Calculated properties

r2SCAN+rVV10 predicts that Al0.75Sc0.25N with 8.33% cation-site B doping in the layered-hexagonal (h-BN-type) phase, layers held planar (clamped to the wurtzite phase's (0001) plane at -2% biaxial strain, one quasi-random Al32Sc12B4N48 cell) has an effective coordination number of Al of 3.4, a mean bond length around Al of 1.822 Å, an effective coordination number of B of 2.9, a mean bond length around B of 1.480 Å, an effective coordination number of Sc of 4.0 and a mean bond length around Sc of 2.031 Å.
r2SCAN+rVV10//rev-vdW-DF2 predicts that an adlayer of SiCl on Si-terminated C49-TiSi2(021) (axes a < c < b) (1.36 nm² cell) (remark: not checked against measurements; the surface itself rearranges) has an average formation energy per adsorbate at a coverage of 5.2 nm⁻², relative to gas-phase SiH4, HCl and H2 of -1.35 eV and an average formation energy per adsorbate at a coverage of 8.1 nm⁻², relative to gas-phase SiH4, HCl and H2 of -1.22 eV.
r2SCAN+rVV10 gives HfCl4 on β-Si3N4(0001) (6.0 Cl/nm², 6.0 NH/nm²) (coverage 0.67 per nm², intact) a min. nonbonded d(Cl···Cl), adsorbate-surface of 3.65 Å and a largest Hf-Cl bond length change upon adsorption of 0.001 Å.
r2SCAN gives Mo replacing B in Al7BN8 [Cm] (an ordered alloy) (remark: this charge state isn't settled) a Bader charge of the Mo atom in charge state 0 of 1.56 e.